First-principles data

Calculations on an O atom (bonded to 2 In and 2 Zn; 2.70 Å from the defect) at an O vacancy (charge 0; the missing O was bonded to 2 In and 1 Zn; nearest metals In at 1.4 Å, In at 2.1 Å, Zn at 2.2 Å, In at 3.2 Å and Zn at 3.3 Å) in amorphous In-Ga-Zn oxide (In:Ga:Zn = 5:1:3) with LAK on r2SCAN geometries (remark: such values missed their lab check; a learned potential made the glass) yield a ¹⁷O quadrupolar coupling constant C_Q of 3.11 MHz.

Calculations on interstitial K in h-BN (space group P63/mmc) with DD-RSH-CAM (remark: a lower state may be missing; a further charge may be stable; this method missed its lab check) yield a max. stable charge state q of 1 e and a lowest charge state that is stable of 0.00 e.

Calculations on ZrO<sub>2</sub>:Ce (P21/c monoclinic, Ce on 12.5% of cation sites) with the dopants filling neighbouring cation layers in turn, the layers normal to the b axis of the polar phase (no external stress, supercell composition Zr<sub>28</sub>Ce<sub>4</sub>O<sub>64</sub>) with HSE06 on r2SCAN+rVV10 geometries (remark: not checked against measurements) yield an offset of the highest occupied level from that of the polar Pca2_1 phase, aligned at the anions of -0.03 eV and a conduction band edge relative to that of the polar Pca21 phase, with levels aligned at the anions of 0.04 eV.

With optB88-vdW//rev-vdW-DF2, we obtain for N<sub>2</sub>H<sub>4</sub>* → NH<sub>2</sub>NH* + H* on acac-precovered Rh(111) (1.9 acac/nm²) (1.57 nm² cell, acac: acetylacetonate) (remark: not checked against measurements) a surface reaction energy ΔE, each adsorbate in its own cell of 0.20 eV.

With ωB97M(2)//PBE0-D3(BJ), we obtain for the gas-phase reaction In(NH2)3 → In(NH2)2 + NH2 (remark: not checked against measurements) a bond-breaking enthalpy at 298 K of 305.3 kJ/mol.

Calculations on a C atom (bonded to 3 H and N; one of 2 alike) of intact adsorbed HNMe2 on (111) surface of TiN with a full oxygen overlayer where the next nitrogen layer would lie and hydrogen on every third oxygen atom (at a coverage of 1.08/nm²) with RPBE ΔSCF on r2SCAN+rVV10 geometries (remark: not checked against measurements; an idealized termination; at best metastable, as a reacted form is lower; the hole is probably overscreened in this small cell) yield a core-level C 1s binding-energy shift (relative to C bonded to 3 H and N in gaseous HNMe2, after adding the adsorbate-free surface's work function) of -0.73 eV.

With ωB97M-V//r2SCAN+rVV10, we obtain for the etch step (*Ge)2(*SiH)GeF + HF(g) + H2O(g) → (*Ge)2GeF2 + *SiH2 + H2O(g) (HF breaking the Ge-Si dimer bond, with H2O as the proton's relay) on Si<sub>0.5</sub>Ge<sub>0.5</sub>(100)(2×1) with one H per dimer atom (1.22 nm² surface cell) (remark: not checked against measurements; one random arrangement of the alloy) a ΔE<sub>co</sub>-ads of the two molecules prior to reaction (negative means binding) of -0.92 eV, an overall reaction energy, separated reactants to separated products of -0.85 eV, an energy of the adsorbed products relative to the separated reactants, before desorption of -1.17 eV and a ΔE<sub>des</sub> of the gaseous product of 0.32 eV.

Calculations on the reaction Ga* + 3 F* + 3 CH4(g) → Ga vacancy + Ga(CH3)3(g) + 3 HF(g) at a top Ga atom (originally bonded to 5 F) on GaF3(01-12) at its fivefold site (2.01 nm² cell) with HSE06-D3(BJ)//r2SCAN+rVV10 (remark: r2SCAN+rVV10 missed its lab check on which materials etch) yield a net reaction energy per atom removed of 6.92 eV.

Calculations on F trapped at a vacancy of Al in trinickel aluminide (space group Pm-3m) (1 Al and 2 Ni neighbouring F, after migration of one Ni from its own sublattice to that of Al, energy to create the vacancy included, F supplied by HF liberating H<sub>2</sub>, Al removed to a pure Al reservoir) with PBEsol on rescaled r2SCAN geometries (remark: not checked against measurements; run without spin, though r2SCAN would give the crystal moments) yield a solution energy without ZPE correction of 5.12 eV and a solution energy including r2SCAN zero-point energy of 5.04 eV.

With r2SCAN-D4//ωB97X-D3(BJ), we obtain for the gas-phase dissociative ionization e⁻ + SiMe(NC4H8) → SiMe + NC4H8⁺ (rearranged) + 2 e⁻ (ligand: pyrrolidino) (remark: not checked against measurements) a minimum energy thermochemically required for the reaction at 0 K of 9.14 eV.

Calculations on the band of the O-H stretch of OH bonded to Si (2 modes per cell) at the reacting site before the step O-H* + HfCl4 → O-HfCl3* + HCl on SiO<sub>2</sub> (amorphous, surface OH: 4.1 nm⁻²) (cell area 1.5 nm²) with rev-vdW-DF2 (remark: not checked against measurements; one small patch, and a learned potential made the glass) yield an IR intensity per cell with the field normal to the surface of 100 km/mol.

With r2SCAN+rVV10//rev-vdW-DF2, we obtain for CH adlayer on the Mo(111) surface (surface cell area 1.2 nm²) (remark: the surface itself rearranges) a ΔE<sub>f</sub> per adsorbate at 13.3 nm^-2 vs. CH<sub>4</sub>(g) and H<sub>2</sub>(g), mean of 1.32 eV.

Calculations on the etch step CF4(g) → CF3 (on 1 O) + F (on 2 In) (CF4 breaking its C-F bond) on bare (111) surface of cubic bixbyite In<sub>2</sub>O<sub>3</sub> (1.78 nm² surface cell) with r2SCAN+rVV10 (remark: not checked against measurements) yield a reactant adsorption energy (negative if bound) of -0.34 eV and a reaction energy ΔE<sub>r</sub> (product relative to isolated reactants) of -2.32 eV.

Calculations on the transition state of the gas-phase ligand exchange Pt(acac)2 + Zn(C2H5)2 → Pt(C2H5)(acac) + Zn(C2H5)(acac) (singlet path; acac: acetylacetonate) with ωB97X-D3(BJ) yield a magnitude of the imaginary wavenumber of 203 cm-1 and a net charge of the first reactant fragment from Hirshfeld population analysis of 0.11 e.

Calculations on a full inhibitor layer of pyridine (bound by pyridine + H* → C5H6N*) on amorphous WO3 with 4.1 OH per nm² (a model of tungsten's native oxide) (1.46 nm² cell, 1.4 molecules per nm²) with r2SCAN+rVV10 (remark: this method missed its lab check on layers' densities and losses; one more molecule would fit; one patch of a glass that a learned potential made; this layer may not form) yield an average ΔE of reaction per molecule of -1.22 eV and a reaction energy of putting back the most weakly held molecule of -1.07 eV.

Calculations on an O atom (bonded to 2 In, 1 Ga and 1 Zn; to 2 In and 1 Zn without the defect; 3.97 Å from the defect) at interstitial H (charge -1; as H on metal; nearest metals Zn at 1.6 Å, In at 2.0 Å, Zn at 2.5 Å, Zn at 2.5 Å and Ga at 3.0 Å) in amorphous InGaZnO4 with r²SCAN (remark: not checked against measurements; a learned potential made the glass; usually not the lowest form at this charge; without the cell's charged background, about 0.2 eV higher per unit of positive charge; with the core hole its sign may differ) yield an initial-state contribution to the O 1s binding energy shift from the average over O atoms in the defect-free film of -0.43 eV and an initial-state contribution to the O 1s binding energy shift, referenced to the same atom with no defect present of 0.20 eV.

With r2SCAN+rVV10, we obtain for Al4 cluster on Pt(111) (unreacted with the surface) (remark: this method missed its lab check; a larger cell may hold a lower, longer shape; rests on an intact structure that is metastable against reacting with the surface; the program warned about an electronic state) an energy of the heaped or upright form less the flat-lying form of 1.75 eV.

With rev-vdW-DF2, we obtain for the reaction AlH(CH3)* → Al(CH3)* + H* on Al/Sc-terminated Al3Sc(111) (remark: this method puts whole depositions too far uphill) a surface reaction energy ΔE, each adsorbate in its own cell of -0.04 eV.

Calculations on the gas-phase reaction TiF(OMe)3 → TiF(OMe)2 + OMe with a collision-limit estimate on ωB97M-V//PBE0-D3(BJ) (remark: not checked against measurements; unsure, as CCSD(T) disagrees) yield a common logarithm of an upper bound on the high-pressure-limit rate constant in s⁻¹ at 200 °C of -21.6, a common logarithm of an upper bound on the high-pressure-limit rate constant in s⁻¹ at 300 °C of -14.3 and a common logarithm of an upper bound on the high-pressure-limit rate constant in s⁻¹ at 400 °C of -9.2.

Calculations on an isolated pair of neutral Tl atoms (lowest electronic state found, relative to the separate atoms) with scalar-relativistic PBE0 (remark: not checked against measurements) yield a potential energy of interaction with the atoms 1 Å apart of 415.7 eV and a potential energy of interaction with the atoms 1.1 Å apart of 268.6 eV.

With optB88-vdW//rev-vdW-DF2, we obtain for CH<sub>2</sub>CCHC* → CH<sub>2</sub>CCC* + H* on Ni/Si-terminated NiSi(111) (remark: the same calculation in rev-vdW-DF2 missed its lab check) an intrinsic activation energy of the surface step, from the adsorbed reactant of 1.57 eV.

Calculations on the homogeneous gas reaction in which MoCl<sub>4</sub> oxidatively adds SiH<sub>4</sub> to afford MoH(SiH<sub>3</sub>)Cl<sub>4</sub> with PW6B95-D3(BJ)//ωB97X-D3(BJ) (remark: the same calculation in ωB97M-V missed its lab check on activation energies; part of the path wasn't followed, so the barrier may be higher) yield a Δ‡H at 298 K referenced to the separated reactants (singlet reaction path) of 120.8 kJ/mol.

With r²SCAN, we obtain for a H interstitial (H<sub>i</sub>) in 3C-silicon carbide (space group F-43m) a QTAIM charge of the H atom with the defect in the +1 charge state of 0.16 e and a QTAIM charge of the H atom with the defect in the -1 charge state of -0.73 e.

With HSE06-D3(BJ)//r2SCAN+rVV10 with a ωB97M-V cluster correction, we obtain for the etch step (*Si)2CCl2 + HCl(g) → (*Si)CHCl2 + *SiCl (HCl breaking the C-Si back bond; once the site has reacted with 1 Cl2; C in place of the reacting Si atom) on Si(100)-(2×1):Cl with one Cl per dimer atom (1.18 nm² surface cell) (remark: r2SCAN+rVV10 missed its lab check on barriers; a lower path may exist; includes the strain of a crowded layer) a reaction barrier measured from the adsorbed initial state of 2.46 eV, a transition-state energy relative to the separated reactants of 2.30 eV, an activation energy of the reverse reaction of 2.98 eV and an overall energy barrier (largest rise from any state to a later one) of 2.46 eV.